Simulation summary

| Compound | Symmetry | Functional | Result |
|---|---|---|---|
| CsCd4As2I3 | P4_2/mmc, tetragonal | HSE06 | theoretical band gap 1.74 eV |
| YZn3N3 | P6_3/m, hexagonal | HSE06 | formation energy -0.46 eV per atom |
| barium carbodiimide | R-3m, rhombohedral | HSE06 | electronic permittivity 3.01; lowest optical vibration at Γ 158 cm⁻¹; highest vibration at Γ, with the longitudinal shift 2191 cm⁻¹ |
| Lu2CI2 | P-3m1 | r²SCAN+D4 | density 7.99 g/cm³; energy above competing phases -56 meV/atom |
| antiperovskite La3PbC | - | isotropic Eliashberg theory in r²SCAN | superconducting temperature by isotropic Eliashberg theory 3.9 K |
| Sr2Ti2O5 | P4/mmm, tetragonal | r²SCAN, from the optical spectrum | plasma energy of the free electrons 3.29 eV |
| Y4MgGe3 | P-31m | r2SCAN | formation energy -0.82 eV per atom |
| Nb2S4IBr3 | Cm | r²SCAN+D4 | volume 24.9 Å³ per atom |
| Rh2P | Fm-3m | r2SCAN | phonon-limited resistivity at 300 K along the best direction in r2SCAN 3.93 μΩ cm; ratio of the highest to the lowest resistivity by direction in r2SCAN 1; phonon-limited resistivity at 77 K by Ziman's formula in r2SCAN 0.51 μΩ cm; rise of the phonon-limited resistivity with temperature at 300 K in r2SCAN 0.38 % per K; Drude lifetime of the electrons at 300 K 26.5 fs; plasma energy in r2SCAN 6.85 eV |
| cubic double perovskite Ba2YIrO6 | - | r2SCAN | width of the clear window above the lowest plasmon 1.23 eV; width of the hyperbolic range of photon energy 0.00 eV; chroma C* 9; lightness L* 51; redness a* -5; yellowness b* -7 |
| BaUO2F4 | P-1, triclinic | an independent-particle absorption spectrum (r²SCAN, shifted to HSE06's gap) | photon energy at which absorption reaches 1 per μm 5.16 eV; electronic permittivity by independent particles 2.84; Abbe number 57.2; theoretical height of the onset of absorption above the band gap 0.18 eV |
| hexagonal strontium nickelate | - | r²SCAN+U+rVV10 | net magnetic moment 0.00 μB per atom |
| Y2InH2 | I4/mmm | r2SCAN | phonon-limited resistivity at 300 K along the best direction in r2SCAN 20.33 μΩ cm; ratio of the highest to the lowest resistivity by direction in r2SCAN 1.68; phonon-limited resistivity at 77 K by Ziman's formula in r2SCAN 4.48 μΩ cm; rise of the phonon-limited resistivity with temperature at 300 K in r2SCAN 0.371 % per K; Drude lifetime of the electrons at 300 K 14.1 fs; plasma energy in r2SCAN 3.84 eV |
| β-niobium monohydride | - | PBEsol | rise of the phonon-limited resistivity with temperature at 300 K 0.38 % per K |
| Cs2TiW3O12 | Cm, monoclinic | r²SCAN, on the structure from HSE06 | electronic permittivity in r2SCAN 4.75 |
| Ba2SrNbO5(OH) | P1 | HSE06 | theoretical least direct gap 5.08 eV |